Simulation summary

Task: estimate the rVV10 result for Ge2SbGaS5 (space group P3m1) (remark: doubtful: the gap is so narrow that the bands may be inverted).
Answer: mean electron mass 0.27 electron masses

Q: What does DFT (PBE) give for AlNbO4 (space group P-4m2)?
A: The calculated band gap is 2.27 eV.